Relaxed structures from a DFT study of S on Sb's site at the Ga core of the 30° Shockley partial in GaSb (F-43m)

They can include metastable forms and reference structures, such as a clean host or a free molecule. Learned potentials proposed many of the starting structures, and made any amorphous part.

The defect in the perfect supercell (Ga288SSb287, charge +1), relaxed in r2SCAN:
576
Lattice="22.5373 -21.2484 0 22.5373 21.2484 0 0 0 17.3492" pbc="T T T"
Sb 22.538 -18.594 -0.001
Ga 25.042 -17.709 -0.001
Sb 17.53 -15.052 -0.001
Sb 25.042 -15.052 -0.001
Ga 20.033 -14.166 0
Ga 27.546 -14.169 0
Sb 12.522 -11.509 0
Sb 20.033 -11.509 0
Sb 27.539 -11.513 0
Ga 15.026 -10.623 0
Ga 22.537 -10.624 0
Ga 30.039 -10.635 0.008
Sb 15.027 -7.967 0
Sb 22.541 -7.968 0.001
Ga 10.017 -7.084 0
Ga 17.531 -7.08 0
Ga 25.044 -7.08 0.002
Sb 10.017 -4.427 0
Sb 17.528 -4.424 0
Sb 25.039 -4.426 0
Sb 40.06 -4.428 0.001
Ga 5.009 -3.542 -0.001
Ga 12.521 -3.541 0
Ga 20.032 -3.54 0
Ga 27.54 -3.538 0
Ga 35.064 -3.529 0.007
Sb 5.009 -0.885 0
Sb 12.52 -0.884 0
Sb 20.032 -0.884 0
Sb 27.544 -0.884 0
Sb 35.059 -0.879 -0.001
Sb 42.568 -0.887 -0.001
Ga 0 -0.001 -0.001
Ga 7.513 0.001 -0.001
Ga 15.023 0.004 0
Ga 22.536 0.001 0.001
Ga 30.049 -0.003 0.002
Ga 37.565 0 0
Sb 7.513 2.659 -0.001
Sb 15.023 2.663 0
Sb 22.537 2.656 0.001
Sb 30.052 2.652 0.001
Sb 37.563 2.655 -0.001
Ga 17.53 3.541 0
Ga 25.041 3.541 0.001
Ga 32.554 3.542 0
Ga 40.068 3.541 0
Sb 10.015 6.204 0.001
Sb 17.531 6.198 0.001
Sb 25.043 6.196 0.001
Sb 32.555 6.197 0
Ga 20.036 7.082 0
Ga 27.548 7.079 0.001
Ga 35.059 7.083 0
Sb 20.035 9.738 0.001
Sb 27.547 9.735 0
Ga 15.035 10.618 0.003
Ga 22.539 10.623 0
Ga 30.051 10.623 0
Sb 22.532 13.279 0
Sb 30.049 13.279 0
Ga 25.039 14.164 0
Sb 25.041 16.82 0
Sb 33.823 -7.98 2.134
Ga 21.288 -17.706 2.168
Sb 28.795 -15.054 2.17
Sb 21.287 -15.05 2.168
Ga 16.278 -14.165 2.168
Ga 23.792 -14.165 2.168
Sb 16.278 -11.509 2.168
Sb 23.791 -11.509 2.168
Sb 31.299 -11.514 2.172
Ga 11.27 -10.624 2.169
Ga 18.782 -10.622 2.168
Ga 26.294 -10.624 2.17
Sb 11.269 -7.968 2.17
Sb 18.784 -7.966 2.17
Sb 26.322 -7.969 2.155
Ga 13.775 -7.082 2.17
Ga 21.289 -7.081 2.17
Ga 28.834 -7.079 2.157
Ga 36.316 -7.075 2.181
Sb 6.26 -4.428 2.168
Sb 13.773 -4.426 2.169
Sb 21.285 -4.425 2.169
Sb 28.801 -4.428 2.163
Sb 36.313 -4.422 2.172
Ga 31.311 -3.577 2.156
Ga 8.764 -3.542 2.168
Ga 16.276 -3.538 2.169
Ga 23.788 -3.539 2.17
Ga 38.818 -3.536 2.172
Sb 1.25 -0.888 2.168
Sb 8.764 -0.885 2.168
Sb 16.275 -0.881 2.169
Sb 23.788 -0.885 2.17
Sb 31.313 -0.912 2.155
Sb 38.817 -0.882 2.17
Ga 3.755 -0.003 2.168
Ga 11.268 0.002 2.167
Ga 18.78 0.001 2.169
Ga 26.292 0 2.17
Ga 33.807 0 2.17
Ga 41.322 0.003 2.169
Sb 3.755 2.653 2.168
Sb 11.267 2.66 2.167
Sb 18.781 2.657 2.169
Sb 26.294 2.655 2.17
Sb 33.807 2.655 2.168
Sb 41.321 2.658 2.168
Ga 6.259 3.537 2.169
Ga 21.285 3.541 2.17
Ga 28.799 3.537 2.17
Ga 36.312 3.541 2.168
Ga 13.765 3.56 2.16
Sb 13.762 6.225 2.154
Sb 21.286 6.197 2.17
Sb 28.8 6.193 2.17
Sb 36.312 6.197 2.168
Ga 8.76 7.078 2.172
Ga 16.275 7.083 2.166
Ga 23.791 7.082 2.17
Ga 31.303 7.082 2.169
Sb 16.278 9.738 2.173
Sb 23.79 9.737 2.169
Sb 31.303 9.738 2.169
Ga 11.263 10.617 2.181
Ga 18.781 10.626 2.166
Ga 26.295 10.62 2.169
Sb 18.753 13.281 2.155
Sb 26.291 13.277 2.169
Ga 21.267 14.165 2.16
Ga 28.796 14.164 2.169
Sb 21.281 16.82 2.167
Ga 23.788 17.704 2.167
Sb 22.538 -18.593 4.337
Ga 25.042 -17.709 4.337
Sb 25.04 -15.053 4.337
Sb 17.532 -15.048 4.337
Ga 20.036 -14.163 4.337
Ga 27.543 -14.17 4.338
Sb 12.523 -11.51 4.337
Sb 20.036 -11.507 4.337
Sb 27.544 -11.514 4.338
Ga 15.027 -10.622 4.337
Ga 22.54 -10.623 4.337
Ga 30.045 -10.629 4.34
Sb 15.029 -7.966 4.338
Sb 22.553 -7.967 4.332
Sb 30.055 -7.974 4.336
Ga 10.015 -7.084 4.338
Ga 17.534 -7.078 4.34
Ga 25.061 -7.083 4.329
Ga 32.549 -7.079 4.32
Sb 10.015 -4.427 4.337
Sb 17.529 -4.422 4.339
Sb 25.046 -4.428 4.335
Sb 32.562 -4.429 4.336
Sb 40.068 -4.424 4.338
Ga 5.007 -3.545 4.336
Ga 12.519 -3.54 4.337
Ga 20.033 -3.54 4.339
Ga 27.548 -3.543 4.337
Ga 35.062 -3.534 4.34
Sb 5.007 -0.889 4.337
Sb 12.518 -0.883 4.336
Sb 20.033 -0.884 4.339
Sb 27.549 -0.889 4.335
Sb 35.062 -0.882 4.338
Sb 42.572 -0.884 4.338
Ga 0.002 0 4.337
Ga 7.511 -0.004 4.337
Ga 15.02 0.01 4.334
Ga 22.537 0 4.339
Ga 30.058 -0.018 4.329
Ga 37.566 0.005 4.338
Sb 30.056 2.641 4.332
Sb 7.511 2.653 4.337
Sb 15.018 2.669 4.331
Sb 22.537 2.656 4.339
Sb 37.565 2.659 4.337
Ga 10.014 3.538 4.337
Ga 17.526 3.543 4.336
Ga 25.041 3.54 4.339
Ga 32.556 3.54 4.337
Ga 40.069 3.545 4.337
Sb 10.014 6.195 4.338
Sb 17.526 6.199 4.336
Sb 25.041 6.196 4.339
Sb 32.556 6.195 4.337
Ga 12.516 7.083 4.337
Ga 20.031 7.084 4.336
Ga 27.548 7.077 4.34
Ga 35.06 7.083 4.337
Sb 12.521 9.739 4.343
Sb 20.03 9.741 4.336
Sb 27.546 9.734 4.339
Ga 15.025 10.625 4.339
Ga 22.536 10.624 4.336
Ga 30.05 10.622 4.338
Sb 15.025 13.28 4.343
Sb 22.524 13.28 4.332
Sb 30.047 13.278 4.338
Ga 17.528 14.17 4.338
Ga 25.033 14.163 4.334
Sb 25.039 16.819 4.336
Ga 20.035 17.71 4.337
Ga 21.287 -17.706 6.506
Sb 28.795 -15.055 6.506
Sb 21.286 -15.05 6.506
Ga 16.28 -14.162 6.506
Ga 23.789 -14.166 6.506
Sb 16.281 -11.506 6.506
Sb 23.79 -11.51 6.506
Sb 31.3 -11.514 6.506
Ga 11.27 -10.625 6.506
Ga 18.785 -10.62 6.506
Ga 26.293 -10.626 6.506
Ga 33.8 -10.622 6.506
Sb 11.269 -7.968 6.506
Sb 18.794 -7.964 6.506
Sb 26.301 -7.971 6.506
Sb 33.806 -7.968 6.507
Ga 13.774 -7.081 6.506
Ga 21.303 -7.081 6.506
Ga 28.801 -7.08 6.506
Ga 36.307 -7.077 6.506
Sb 6.257 -4.43 6.506
Sb 13.772 -4.424 6.506
Sb 21.29 -4.426 6.506
Sb 28.8 -4.428 6.506
Sb 36.314 -4.423 6.506
Ga 8.762 -3.545 6.506
Ga 16.273 -3.532 6.506
Ga 23.794 -3.543 6.506
Ga 31.302 -3.545 6.506
Ga 38.818 -3.535 6.506
Sb 1.252 -0.887 6.506
Sb 8.762 -0.888 6.506
Sb 16.271 -0.874 6.506
Sb 23.793 -0.887 6.506
Sb 31.308 -0.891 6.506
Sb 38.818 -0.881 6.506
Ga 3.757 -0.003 6.506
Ga 11.265 -0.002 6.506
Ga 18.778 0.003 6.506
Ga 26.297 -0.004 6.506
Ga 33.809 0.003 6.506
Ga 41.322 0.004 6.506
Sb 3.755 2.653 6.506
Sb 11.266 2.655 6.506
Sb 18.777 2.659 6.506
Sb 26.296 2.651 6.506
Sb 33.809 2.657 6.506
Sb 41.32 2.658 6.506
Ga 6.259 3.537 6.506
Ga 13.768 3.543 6.506
Ga 21.282 3.543 6.506
Ga 28.804 3.525 6.506
Ga 36.313 3.545 6.506
Sb 13.77 6.2 6.506
Sb 21.282 6.2 6.506
Sb 28.802 6.184 6.506
Sb 36.313 6.2 6.506
Ga 8.76 7.078 6.506
Ga 16.275 7.082 6.506
Ga 23.787 7.083 6.506
Ga 31.303 7.079 6.506
Sb 16.277 9.739 6.506
Sb 23.786 9.739 6.506
Sb 31.303 9.736 6.506
Ga 18.781 10.626 6.506
Ga 26.292 10.621 6.506
Sb 18.778 13.281 6.506
Sb 26.283 13.277 6.506
Ga 21.282 14.167 6.506
Ga 28.79 14.162 6.506
Sb 21.285 16.822 6.506
Ga 23.79 17.706 6.506
Sb 22.538 -18.593 8.675
Ga 25.042 -17.709 8.674
Sb 25.041 -15.053 8.674
Sb 17.532 -15.048 8.675
Ga 20.036 -14.163 8.675
Ga 27.543 -14.17 8.673
Sb 12.523 -11.509 8.675
Sb 20.036 -11.507 8.675
Sb 27.544 -11.514 8.674
Ga 15.027 -10.622 8.674
Ga 22.54 -10.623 8.675
Ga 30.045 -10.63 8.671
Sb 15.029 -7.966 8.673
Sb 22.553 -7.967 8.68
Sb 30.055 -7.974 8.676
Ga 10.015 -7.084 8.674
Ga 17.534 -7.078 8.672
Ga 25.061 -7.083 8.683
Ga 32.549 -7.079 8.694
Sb 10.015 -4.427 8.675
Sb 17.529 -4.422 8.672
Sb 25.046 -4.428 8.677
Sb 32.562 -4.429 8.677
Sb 40.068 -4.424 8.673
Ga 5.006 -3.545 8.675
Ga 12.519 -3.54 8.675
Ga 20.034 -3.54 8.673
Ga 27.548 -3.543 8.676
Ga 35.062 -3.535 8.672
Sb 5.007 -0.889 8.675
Sb 12.518 -0.883 8.675
Sb 20.033 -0.884 8.673
Sb 27.55 -0.889 8.677
Sb 35.062 -0.882 8.675
Sb 42.572 -0.884 8.674
Ga 0.002 0 8.675
Ga 7.511 -0.004 8.675
Ga 15.02 0.01 8.678
Ga 22.537 0 8.672
Ga 30.058 -0.018 8.683
Ga 37.566 0.005 8.674
Sb 30.056 2.642 8.679
Sb 7.511 2.653 8.674
Sb 15.019 2.669 8.68
Sb 22.537 2.656 8.673
Sb 37.565 2.659 8.675
Ga 10.014 3.538 8.674
Ga 17.526 3.543 8.676
Ga 25.042 3.54 8.673
Ga 32.556 3.54 8.675
Ga 40.069 3.545 8.675
Sb 10.014 6.195 8.673
Sb 17.526 6.199 8.676
Sb 25.042 6.196 8.673
Sb 32.556 6.196 8.675
Ga 12.516 7.083 8.675
Ga 20.031 7.084 8.676
Ga 27.548 7.077 8.672
Ga 35.06 7.083 8.675
Sb 12.521 9.739 8.669
Sb 20.031 9.741 8.676
Sb 27.546 9.733 8.673
Ga 15.024 10.625 8.673
Ga 22.536 10.624 8.676
Ga 30.05 10.622 8.674
Sb 15.025 13.28 8.67
Sb 22.524 13.28 8.681
Sb 30.047 13.278 8.673
Ga 17.528 14.17 8.675
Ga 25.032 14.163 8.678
Sb 25.039 16.819 8.675
Ga 20.035 17.71 8.674
Ga 21.288 -17.706 10.843
Sb 28.795 -15.054 10.842
Sb 21.287 -15.05 10.844
Ga 16.278 -14.165 10.844
Ga 23.792 -14.165 10.843
Sb 16.278 -11.509 10.843
Sb 23.791 -11.509 10.844
Sb 31.299 -11.514 10.84
Ga 11.27 -10.624 10.843
Ga 18.782 -10.622 10.843
Ga 26.294 -10.624 10.842
Sb 11.269 -7.968 10.842
Sb 18.784 -7.966 10.842
Ga 13.775 -7.082 10.842
Ga 21.289 -7.081 10.842
Ga 36.315 -7.075 10.832
Sb 6.26 -4.428 10.844
Sb 13.773 -4.426 10.843
Sb 21.285 -4.425 10.842
Sb 28.802 -4.429 10.85
Sb 36.313 -4.422 10.84
Ga 8.764 -3.542 10.844
Ga 16.276 -3.538 10.842
Ga 23.788 -3.539 10.842
Ga 38.818 -3.535 10.84
Sb 1.25 -0.888 10.844
Sb 8.764 -0.885 10.844
Sb 16.275 -0.881 10.843
Sb 23.789 -0.885 10.842
Sb 38.817 -0.882 10.842
Ga 3.755 -0.003 10.843
Ga 11.268 0.002 10.844
Ga 18.78 0.001 10.842
Ga 26.292 0 10.842
Ga 33.807 0 10.842
Ga 41.322 0.003 10.843
Sb 3.755 2.653 10.843
Sb 11.267 2.66 10.844
Sb 18.781 2.657 10.843
Sb 26.294 2.655 10.842
Sb 33.807 2.655 10.844
Sb 41.321 2.658 10.843
Ga 6.259 3.538 10.842
Ga 21.285 3.541 10.842
Ga 28.799 3.537 10.842
Ga 36.312 3.541 10.844
Sb 21.286 6.197 10.842
Sb 28.8 6.193 10.842
Sb 36.312 6.197 10.844
Ga 8.76 7.078 10.84
Ga 16.275 7.083 10.846
Ga 23.791 7.081 10.842
Ga 31.303 7.082 10.843
Sb 16.278 9.738 10.839
Sb 23.79 9.737 10.843
Sb 31.303 9.738 10.843
Ga 11.263 10.617 10.831
Ga 18.781 10.626 10.846
Ga 26.296 10.62 10.842
Sb 26.291 13.277 10.843
Ga 28.796 14.164 10.843
Sb 21.281 16.82 10.844
Ga 23.788 17.704 10.844
Sb 26.322 -7.969 10.857
Sb 33.823 -7.98 10.88
Ga 28.835 -7.079 10.856
Ga 31.312 -3.577 10.857
Sb 31.313 -0.912 10.857
Ga 13.765 3.56 10.852
Sb 13.762 6.225 10.858
Sb 18.753 13.281 10.858
Ga 21.267 14.165 10.852
Sb 22.537 -18.594 13.012
Ga 25.042 -17.709 13.012
Sb 17.53 -15.052 13.012
Sb 25.042 -15.053 13.013
Ga 20.034 -14.166 13.012
Ga 27.546 -14.169 13.012
Sb 12.522 -11.509 13.012
Sb 20.033 -11.509 13.012
Sb 27.539 -11.514 13.012
Ga 15.026 -10.623 13.012
Ga 22.537 -10.624 13.011
Ga 30.039 -10.634 13.004
Sb 15.027 -7.967 13.011
Sb 22.541 -7.968 13.011
Ga 10.017 -7.084 13.011
Ga 17.531 -7.08 13.011
Ga 25.043 -7.08 13.01
Sb 10.017 -4.427 13.012
Sb 17.528 -4.424 13.011
Sb 25.039 -4.426 13.012
Sb 40.06 -4.427 13.011
Ga 5.009 -3.542 13.012
Ga 12.521 -3.541 13.012
Ga 20.032 -3.54 13.011
Ga 27.54 -3.538 13.012
Ga 35.064 -3.529 13.004
Sb 5.009 -0.885 13.012
Sb 12.52 -0.884 13.012
Sb 20.032 -0.884 13.011
Sb 27.544 -0.884 13.012
Sb 35.06 -0.879 13.012
Sb 42.568 -0.887 13.012
Ga 0 -0.002 13.013
Ga 7.513 0.001 13.013
Ga 15.023 0.004 13.011
Ga 22.536 0.001 13.011
Ga 30.049 -0.003 13.01
Ga 37.566 0 13.011
Sb 7.513 2.659 13.012
Sb 15.024 2.663 13.012
Sb 22.537 2.656 13.011
Sb 30.052 2.652 13.011
Sb 37.564 2.655 13.013
Ga 10.017 3.542 13.014
Ga 17.53 3.541 13.012
Ga 25.041 3.541 13.011
Ga 32.554 3.542 13.011
Ga 40.068 3.541 13.012
Sb 10.015 6.204 13.011
Sb 17.531 6.198 13.011
Sb 25.043 6.196 13.011
Sb 32.555 6.197 13.012
Ga 12.505 7.113 13.035
Ga 20.036 7.081 13.012
Ga 27.548 7.079 13.011
Ga 35.059 7.083 13.012
Sb 20.035 9.737 13.011
Sb 27.547 9.735 13.011
Sb 12.514 9.794 13.02
Ga 15.035 10.618 13.01
Ga 22.54 10.623 13.012
Ga 30.051 10.623 13.011
Sb 14.971 13.268 13.021
Sb 22.532 13.279 13.012
Sb 30.049 13.279 13.011
Ga 17.497 14.171 13.035
Ga 25.039 14.164 13.012
Sb 25.041 16.82 13.012
Ga 20.033 17.706 13.014
Sb 30.082 -7.983 13.051
Ga 32.605 -7.12 13.097
Sb 32.579 -4.454 13.052
Ga 21.281 -17.714 15.18
Sb 21.282 -15.056 15.18
Sb 28.815 -15.028 15.18
Ga 16.278 -14.165 15.18
Ga 23.787 -14.17 15.18
Sb 16.278 -11.509 15.18
Sb 23.786 -11.513 15.18
Sb 31.311 -11.457 15.18
Ga 11.27 -10.624 15.18
Ga 18.781 -10.622 15.18
Ga 26.288 -10.627 15.18
Ga 33.804 -10.508 15.18
Sb 11.27 -7.968 15.18
Sb 18.784 -7.966 15.18
Sb 26.288 -7.971 15.18
S 33.803 -7.966 15.182
Ga 13.774 -7.082 15.18
Ga 21.288 -7.081 15.18
Ga 28.784 -7.077 15.18
Ga 36.199 -7.121 15.18
Sb 36.264 -4.454 15.18
Sb 6.26 -4.428 15.18
Sb 13.773 -4.426 15.18
Sb 21.284 -4.426 15.18
Sb 28.793 -4.424 15.181
Ga 38.798 -3.575 15.181
Ga 8.765 -3.543 15.18
Ga 16.276 -3.538 15.18
Ga 23.786 -3.539 15.18
Ga 31.291 -3.532 15.18
Sb 1.256 -0.882 15.18
Sb 8.765 -0.886 15.18
Sb 16.275 -0.881 15.18
Sb 23.788 -0.884 15.18
Sb 31.303 -0.881 15.18
Sb 38.798 -0.909 15.18
Ga 3.762 0.006 15.18
Ga 11.268 -0.001 15.18
Ga 18.78 0.001 15.18
Ga 26.291 0.001 15.18
Ga 33.806 0.004 15.18
Ga 41.308 -0.015 15.18
Sb 41.312 2.645 15.18
Sb 3.764 2.665 15.18
Sb 11.268 2.657 15.18
Sb 18.782 2.657 15.181
Sb 26.294 2.656 15.18
Sb 33.807 2.658 15.18
Ga 13.77 3.545 15.18
Ga 21.286 3.541 15.18
Ga 28.799 3.537 15.18
Ga 36.312 3.543 15.18
Ga 6.271 3.556 15.18
Sb 13.774 6.207 15.18
Sb 21.287 6.197 15.181
Sb 28.8 6.193 15.18
Sb 36.311 6.198 15.18
Ga 8.79 7.11 15.18
Ga 16.282 7.08 15.18
Ga 23.791 7.082 15.181
Ga 31.303 7.082 15.18
Sb 16.281 9.737 15.181
Sb 23.791 9.737 15.181
Sb 31.303 9.738 15.18
Ga 18.786 10.622 15.18
Ga 26.296 10.622 15.18
Sb 18.774 13.277 15.181
Sb 26.291 13.278 15.18
Ga 21.283 14.168 15.18
Ga 28.797 14.164 15.18
Sb 21.286 16.823 15.181
Ga 23.793 17.709 15.18
Sb 30.08 -7.984 17.31
Ga 32.602 -7.118 17.27
Sb 32.578 -4.452 17.31
Ga 10.017 3.542 17.347
Ga 12.505 7.113 17.326
Sb 12.514 9.795 17.341
Sb 14.971 13.269 17.341
Ga 17.497 14.17 17.326
Ga 20.033 17.706 17.347
